{"compound": "Co1 F6 Li2 Mg1", "space_group": "R3", "method": "mBEEF", "magnetization M [μ_B/atom]": 0.30}
{"compound": "Ga2 Ti2 Y1", "space_group": "I4/mmm", "system": "(1 0 0) face, 4.0 Å thick film", "method": "PBEsol", "magnetization M [μ_B/atom]": 0.50}